{"compound": "ScSbTe3", "space_group": "R3m, no. 160", "method": "r2SCAN+rVV10", "bulk modulus B0 [GPa]": 33}
{"compound": "Ca2GaON", "space_group": "P4/nmm, no. 129", "method": "r²SCAN", "ΔEf [eV per atom]": -1.79}
{"compound": "HgTaO3", "space_group": "P41212, no. 92", "method": "a learned potential, on a structure that the potential relaxed and DFT didn't", "MLIP-relaxed volume (no DFT relaxation) [Å^3/atom]": 14.68, "MLIP formation energy (MLIP-relaxed structure, no DFT relaxation) [eV per atom]": -2.287, "ML-potential decomposition energy (negative if stable, structure relaxed by the potential and not by DFT) [meV/atom]": -8}
{"compound": "PdSnS", "space_group": "P213, no. 198", "system": "temperature: 600, bands: hse06, carriers: holes, doping: 19", "method": "strained cells' stresses (r2SCAN+rVV10)", "longitudinal elastic constant supplied to AMSET [GPa]": 178}
{"compound": "Cu6Cr3RhMo4O24", "space_group": "C2/c, no. 15", "method": "r²SCAN", "shear modulus of elasticity [GPa]": 114, "E-modulus [GPa]": 291}
{"compound": "Ta2VN5", "space_group": "Cmcm, no. 63", "system": "(110) face", "method": "r²SCAN", "surface energy [J m⁻²]": 0.92}
{"compound": "Li11Ga2Al7", "space_group": "R-3m, no. 166", "method": "r²SCAN", "intermediate principal plasma energy normalized to the largest": 0.92, "solar absorptance of a flat surface [%]": 40, "luminous transmittance in daylight (10 nm film) [%]": 11, "plasmonic quality factor −ε1/ε2 at 532 nm": 0.18, "reflectance (532 nm) [%]": 65, "polarization contrast in reflectance at 532 nm [points]": 4}
{"compound": "KLa2CuO4", "space_group": "P-3m1, no. 164", "method": "r2SCAN+U", "magnetization M [Bohr magnetons per atom]": 0.00}